baddeleyite-type HfO2, complex formed by Si replacing Hf and Sn replacing Hf (SiHf–SnHf), charge -1, spin 1/2, about C1 symmetry, nucleus: O with 1 Si at 1.67 Å and 2 Hf at 2.35 to 2.45 Å, 2.86 Å from the atom with the most spin by HSE06 (remark: this charge is never the stable one) → p contribution to the site's PAW-sphere spin magnetisation 0.021 electrons
sapphire (Al2O3), complex formed by Ge replacing Al and Mg replacing Al (GeAl–MgAl), charge +1, spin 1/2, about C1 symmetry, nucleus: O with 4 Al at 1.86 to 1.97 Å, 2.45 Å from the atom with the most spin by HSE06 (remark: HSE06, which gave the structure, may spread the hole too far) → p contribution to the site's PAW-sphere spin magnetisation 0.069 electrons
wurtzite AlN in P63mc, Ge on Al's site next to interstitial H, charge -1, spin 1/2, about Cs symmetry, nucleus: N with 3 Al at 1.85 to 1.87 Å and 1 Ge at 2.10 Å, 2.1 Å from the atom with the most spin by HSE06 (remark: this charge is never the stable one) → p contribution to the site's PAW-sphere spin magnetisation 0.083 electrons
monoclinic ZrO2, Ag replacing Zr (AgZr), charge 0, spin 1/2, about C1 symmetry, nucleus: O with 2 Zr at 2.08 to 2.12 Å and 1 O at 2.36 Å, with the most spin by HSE06 (remark: a lower, rearranged state exists) → p contribution to the site's PAW-sphere spin magnetisation 0.643 electrons